DFT results

121Sb Mössbauer spectroscopy of KLi₂SbCl₆ (space group #148) was studied in r2SCAN+rVV10, where its isomer shift against InSb (Sb) equals -10.93 mm/s, its quadrupole coupling (Sb) equals -0.43 mm/s, its field gradient Vzz (Sb) equals 0.97 ×10²¹ V/m² and its field gradient's asymmetry (Sb) equals 0.00. Within r²SCAN, MnNi₁₂Cu₃ intermetallic (space group #123) is found to have a plasma frequency of 4.95 eV, a rms Fermi velocity of 3.62 ×10⁵ m/s, a resistivity times mean free path of 9.69 ×10⁻¹⁶ Ω m², a lowest plasma frequency of 4.75 eV, a highest plasma frequency of 5.04 eV and a resistivity times mean free path along best axis of 9.10 ×10⁻¹⁶ Ω m². Within r2SCAN+U, CaLaMnNbO6 (space group Pc) is found to have a shear modulus of 32.0 GPa, a Young's modulus of 86.1 GPa, a Poisson ratio of 0.34, a density of 5.09 g/cm³, a hydrostatic bulk modulus of 65.6 GPa and a universal anisotropy index of 4.3. titanium iron rhodium antimonide (Ti₂FeRhSb₂) (space group #160) was studied in r²SCAN, where its mean Bader charge (Ti) equals 1.37 e, its mean Bader charge (Fe) equals -0.61 e, its mean Bader charge (Rh) equals -1.29 e and its mean Bader charge (Sb) equals -0.42 e.